Formula; System; Method; Remark; Result
H⁺-consuming complexation of aqueous [Nb(SO₄)(OH)₃(H₂O)₂] by HSO₄⁻ yielding [NbO(HSO₄)(SO₄)(H₂O)₃] and H₂O; ligand, in any protonation state: sulfate; PBE0-D3(BJ)/SMD//B3LYP-D4 with no outer waters and a literature proton hydration energy; not checked against measurements, and ωB97M-V/SMD's mean absolute error on binding constants is 9.3 log units; base-10 logarithm of the equilibrium constant at 25 °C -2.7
the aqueous equilibrium [Mo(OH)4(H2O)2] + C3H4O4 ⇌ [MoO(C3H2O4)(H2O)3] + 2 H2O; ligand, in any protonation state: malonate; ωB97M-V/SMD//B3LYP-D4 with 12 explicit outer waters; not checked against measurements, and ωB97M-V/SMD's mean absolute error on binding constants is 2.5 log units; "base-10 logarithm of the equilibrium constant at 25 °C 7.0; standard reaction Gibbs energy at 25 °C -40.2 kJ/mol"
aqueous complexation reaction [Hf(C₃H₂O₄)(OH)₄]²⁻ + C₃H₄O₄ = [Hf(C₃H₂O₄)₂(OH)₂]²⁻ + 2 H₂O; ligand, in any protonation state: malonate; ωB97M-V/SMD//B3LYP-D4 with 12 explicit outer waters; not checked against measurements, and ωB97M-V/SMD's mean absolute error on binding constants is 2.5 log units; "base-10 logarithm of the equilibrium constant at 25 °C 9.3; standard reaction Gibbs energy at 25 °C -52.9 kJ/mol"
aqueous complexation reaction [TiO(H₂O)₅]2+ + C₆H₅NO₂ = [TiO(C₆H₅NO₂)(H₂O)₄]2+ + H₂O; ligand, in any protonation state: picolinate; r2SCAN-D4/SMD//B3LYP-D4 with 12 explicit outer waters; not checked against measurements, and ωB97M-V/SMD's mean absolute error on binding constants is 2.5 log units; base-10 logarithm of the equilibrium constant at 25 °C 2.4
aqueous equilibrium [TeO(OH)₅]⁻ + C₄H₆O₆ ⇌ [Te(C₄H₃O₆)(OH)₄]⁻ + 2 H₂O; ligand, in any protonation state: L-tartrate; ωB97M-V/SMD//B3LYP-D4 with 12 explicit outer waters; not checked against measurements, and ωB97M-V/SMD's mean absolute error on binding constants is 2.5 log units; "base-10 logarithm of the equilibrium constant at 25 °C 4.8; standard reaction Gibbs energy at 25 °C -27.3 kJ/mol"
the aqueous equilibrium [Hf(H3SiO4)(OH)5]²⁻ + H4SiO4 ⇌ [Hf(H3SiO4)2(OH)4]²⁻ + H2O; ligand, in any protonation state: silicate; PBE0-D3(BJ)/SMD//B3LYP-D4 with 12 explicit outer waters; not checked against measurements, and ωB97M-V/SMD's mean absolute error on binding constants is 2.5 log units; base-10 logarithm of the equilibrium constant at 25 °C 4.8
the aqueous equilibrium [TaF(OH)5]⁻ + HF ⇌ [TaOF2(OH)2(H2O)]⁻ + H2O; -; ωB97M-V/SMD//B3LYP-D4 with 12 explicit outer waters; not checked against measurements, and ωB97M-V/SMD's mean absolute error on binding constants is 2.5 log units; "base-10 logarithm of the equilibrium constant at 25 °C 9.0; standard reaction Gibbs energy at 25 °C -51.5 kJ/mol"
the aqueous equilibrium [AsO2(H3SiO4)(OH)]⁻ + H4SiO4 ⇌ [AsO2(H3SiO4)2]⁻ + H2O; ligand, in any protonation state: silicate; PBE0-D3(BJ)/SMD//B3LYP-D4 with 12 explicit outer waters; not checked against measurements, and ωB97M-V/SMD's mean absolute error on binding constants is 2.5 log units; base-10 logarithm of the equilibrium constant at 25 °C -4.1
formation of [Hf(C₂O₄)₂(OH)₂(H₂O)]²⁻ from [Hf(C₂O₄)(OH)₄]²⁻ and C₂H₂O₄ in aqueous solution with release of H₂O; ligand, in any protonation state: oxalate; PBE0-D3(BJ)/SMD//B3LYP-D4 with 12 explicit outer waters; not checked against measurements, and ωB97M-V/SMD's mean absolute error on binding constants is 2.5 log units; base-10 logarithm of the equilibrium constant at 25 °C 16.9
aqueous-phase complexation reaction Zr(OH)₄(H₂O)₂ + C₆H₆O₃ ⇌ Zr(C₆H₅O₃)(OH)₃(H₂O) + 2 H₂O; ligand, in any protonation state: maltolate; PBE0-D3(BJ)/SMD//B3LYP-D4 with no outer waters; not checked against measurements, and ωB97M-V/SMD's mean absolute error on binding constants is 9.3 log units; base-10 logarithm of the equilibrium constant at 25 °C 9.2
the aqueous equilibrium [Ge(OH)6]²⁻ + C6H6O ⇌ [Ge(C6H5O)(OH)5]²⁻ + H2O; ligand, in any protonation state: phenolate; ωB97M-V/C-PCM//B3LYP-D4 with no outer waters; not checked against measurements, and ωB97M-V/SMD's mean absolute error on binding constants is 9.3 log units; base-10 logarithm of the equilibrium constant at 25 °C 1.2
conversion of [WO(OH)₃(H₂O)₂] to [WO(H₃SiO₄)(OH)₂(H₂O)₂] in water with uptake of H₄SiO₄ and release of H₂O; ligand, in any protonation state: silicate; PBE0-D3(BJ)/SMD//B3LYP-D4 with no outer waters; not checked against measurements, and ωB97M-V/SMD's mean absolute error on binding constants is 9.3 log units; base-10 logarithm of the equilibrium constant at 25 °C 2.1
solution equilibrium [WO₄]^2- + C₆H₆O <=> [WO₃(C₆H₅O)(OH)]^2- with water as the solvent; ligand, in any protonation state: phenolate; LC-ωPBE-D3(BJ)/SMD//B3LYP-D4 with no outer waters; not checked against measurements, and ωB97M-V/SMD's mean absolute error on binding constants is 9.3 log units; base-10 logarithm of the equilibrium constant at 25 °C -6.1
aqueous equilibrium [TaO(OH)₄(H₂O)]⁻ + C₇H₆O₃ ⇌ [TaO(C₇H₄O₃)(OH)₂(H₂O)]⁻ + 2 H₂O; ligand, in any protonation state: salicylate; LC-ωPBE-D3(BJ)/SMD//B3LYP-D4 with no outer waters; not checked against measurements, and ωB97M-V/SMD's mean absolute error on binding constants is 9.3 log units; base-10 logarithm of the equilibrium constant at 25 °C 10.6
aqueous-phase complexation reaction Mo(OH)₄(H₂O)₂ + C₂H₂O₄ ⇌ Mo(C₂O₄)(OH)₂(H₂O)₂ + 2 H₂O; ligand, in any protonation state: oxalate; r2SCAN-D4/SMD//B3LYP-D4 with no outer waters; not checked against measurements, and ωB97M-V/SMD's mean absolute error on binding constants is 9.3 log units; base-10 logarithm of the equilibrium constant at 25 °C 14.4
association of [As(HPO₄)(OH)₄]⁻ with H₃PO₄ in aqueous solution, yielding [As(H₂PO₄)₂(OH)₄]⁻; ligand, in any protonation state: phosphate; r2SCAN-D4/SMD//B3LYP-D4 with no outer waters; not checked against measurements, and ωB97M-V/SMD's mean absolute error on binding constants is 9.3 log units; base-10 logarithm of the equilibrium constant at 25 °C 2.1
conversion of [CrO₂(OH)₂] to [CrO₂(C₂O₄)(H₂O)] in water with uptake of C₂H₂O₄ and release of H₂O; ligand, in any protonation state: oxalate; PBE0-D3(BJ)/SMD//B3LYP-D4 with no outer waters; not checked against measurements, and ωB97M-V/SMD's mean absolute error on binding constants is 9.3 log units; base-10 logarithm of the equilibrium constant at 25 °C -5.2
conversion of [Sb(OH)₃] to [Sb(H₃SiO₄)(OH)₂] in water with uptake of H₄SiO₄ and release of H₂O; ligand, in any protonation state: silicate; ωB97M-V/C-PCM//B3LYP-D4 with no outer waters; not checked against measurements, and ωB97M-V/SMD's mean absolute error on binding constants is 9.3 log units; base-10 logarithm of the equilibrium constant at 25 °C 0.2
formation of [SiO₂(C₆H₅O₃)(OH)]²⁻ from [SiO₂(OH)₂]²⁻ and C₆H₆O₃ in aqueous solution with release of H₂O; ligand, in any protonation state: maltolate; ωB97M-V/SMD//B3LYP-D4 with 12 explicit outer waters; "not checked against measurements, and ωB97M-V/SMD's mean absolute error on binding constants is 2.5 log units; a structure keeps a stray imaginary mode"; "base-10 logarithm of the equilibrium constant at 25 °C 1.0; standard reaction Gibbs energy at 25 °C -5.5 kJ/mol"
solution equilibrium [MoO₄]^2- + C₆H₆O₃ <=> [MoO₃(C₆H₅O₃)(OH)]^2- with water as the solvent; ligand, in any protonation state: maltolate; ωB97M-V/SMD//B3LYP-D4 with 12 explicit outer waters plus a DLPNO-CCSD(T) correction found without them; not checked against measurements, and ωB97M-V/SMD's mean absolute error on binding constants is 2.5 log units; base-10 logarithm of the equilibrium constant at 25 °C 1.2
aqueous complexation reaction [Hf(C₂H₅NO₂)(OH)₂(H₂O)₃]2+ + C₂H₅NO₂ = [Hf(C₂H₄NO₂)(C₂H₅NO₂)(OH)(H₂O)₃]2+ + H₂O; ligand, in any protonation state: glycinate; PBE0-D3(BJ)/SMD//B3LYP-D4 with no outer waters; not checked against measurements, and ωB97M-V/SMD's mean absolute error on binding constants is 9.3 log units; base-10 logarithm of the equilibrium constant at 25 °C 4.6
the aqueous equilibrium [TaO(OH)4(H2O)]⁻ + C4H6O5 ⇌ [Ta(C4H3O5)(OH)3]⁻ + 3 H2O; ligand, in any protonation state: L-malate; ωB97M-V/SMD//B3LYP-D4 with 12 explicit outer waters plus a DLPNO-CCSD(T) correction found without them; not checked against measurements, and ωB97M-V/SMD's mean absolute error on binding constants is 2.5 log units; base-10 logarithm of the equilibrium constant at 25 °C 9.7
aqueous-phase complexation reaction Mo(OH)₄(H₂O)₂ + C₂H₅NO₂ ⇌ Mo(C₂H₄NO₂)(OH)₃(H₂O) + 2 H₂O; ligand, in any protonation state: glycinate; r2SCAN-D4/SMD//B3LYP-D4 with no outer waters; not checked against measurements, and ωB97M-V/SMD's mean absolute error on binding constants is 9.3 log units; base-10 logarithm of the equilibrium constant at 25 °C 7.9
the aqueous equilibrium [Ge(OH)6]²⁻ + C2H4O3 ⇌ [Ge(C2H2O3)(OH)4]²⁻ + 2 H2O; ligand, in any protonation state: glycolate; ωB97M-V/C-PCM//B3LYP-D4 with no outer waters; not checked against measurements, and ωB97M-V/SMD's mean absolute error on binding constants is 9.3 log units; base-10 logarithm of the equilibrium constant at 25 °C 17.8